Computed values

When ordered GaSb<sub>0.25</sub>As<sub>0.75</sub> (P-43m, No. 215) is calculated with PBE, the E<sub>f</sub> is -0.28 eV atom⁻¹.

When ordered In<sub>0.5</sub>Ga<sub>0.5</sub>N (Cm, No. 8) is calculated with PBE+D3(BJ), the E<sub>f</sub> is -0.35 eV atom⁻¹.